Calculated properties

| compound | case | functional | remark | stable charge state at the VBM of 4H-SiC [e] | stable charge q for a Fermi energy at the 4H-SiC conduction-band edge [e] |
|---|---|---|---|---|---|
| O vacancy with added H near the interface of nitrided SiO2 on the polar faces of 4H-SiC | 0.9 Å into the amorphous SiO2 from interface 1, the Si face, (0001), of 4H-SiC against nitrided SiO2 | r2SCAN meta-GGA | one site in one model; shallow levels aren't counted | 1 | -1 |